Calculated properties

HSE06 run on ZrTa2WC4 [I-4m2], (100) surface, 4.5 Å film (remark: doubtful: it includes the strain energy of another functional's geometry) finished: specific surface energy = 1.57 J/m2
HSE06 run on Cu2 Mg1 Y2 [P4/mbm], (100) facet, slab thickness = 7.6 Å (remark: doubtful: it includes the strain energy of another functional's geometry) finished: specific surface energy = 1.23 J/m2
MS0 run on Ge1 Hg1 Se1 [P3m1], (11-20) facet, slab thickness = 3.9 Å (remark: doubtful: it includes the strain energy of another functional's geometry) finished: specific surface energy = 0.16 J/m2
HSE06 run on Au5 Ti3 [P4/mmm], (110) facet, slab thickness = 7.2 Å (remark: doubtful: it includes the strain energy of another functional's geometry) finished: specific surface energy = 1.26 J/m2
r2SCAN run on Al2 Lu1 Ni1 [Cmcm], (110) facet, slab thickness = 11.1 Å finished: specific surface energy = 1.93 J/m2
HSE06 run on FeIr2 [P-3m1], (11-20) surface, 5.3 Å film (remark: doubtful: it includes the strain energy of another functional's geometry) finished: specific surface energy = 2.80 J/m2
r2SCAN run on Ta2Mo [C2/m], (100) surface, 4.0 Å film finished: specific surface energy = 3.10 J/m2
r2SCAN run on Al1 Pd2 Sr1 [R-3m], (11-20) facet, slab thickness = 8.7 Å finished: specific surface energy = 1.08 J/m2
HSE06 run on Cd4 S3 Se2 Zn1 [Cm], (010) facet, slab thickness = 6.2 Å finished: specific surface energy = 0.38 J/m2
rMS-RPBEl run on Al2 C1 S1 [I-42d], (110) facet, slab thickness = 7.1 Å (remark: doubtful: it includes the strain energy of another functional's geometry) finished: specific surface energy = 1.43 J/m2
r2SCAN run on tetragonal YOCl [P4/nmm], (100) surface, 3.9 Å film finished: specific surface energy = 0.44 J/m2
r2SCAN+rVV10 run on perovskite InCrO₃, (100) facet, slab thickness = 5.4 Å (remark: not the ground state; doubtful: it includes the strain energy of another functional's geometry) finished: specific surface energy = 1.94 J/m2
r2SCAN+SOC run on MgPtPd4 [Cmmm], (100) surface, 7.8 Å film (remark: doubtful: it includes the strain energy of another functional's geometry) finished: specific surface energy = 1.72 J/m2
r2SCAN run on Al1 Cu1 Pt1 Zr1 [F-43m], (110) facet, slab thickness = 8.9 Å finished: specific surface energy = 1.72 J/m2
HSE06 run on beta-W, (311) facet, slab thickness = 5.1 Å (remark: doubtful: it includes the strain energy of another functional's geometry) finished: specific surface energy = 3.97 J/m2 [experimental value: W (Im-3m): mean surface energy = 2.8 J/m² (crystal-vapor)]
SOGGA run on Co1 Ge2 [C2/m], (100) facet, slab thickness = 3.6 Å (remark: doubtful: it includes the strain energy of another functional's geometry) finished: specific surface energy = 1.38 J/m2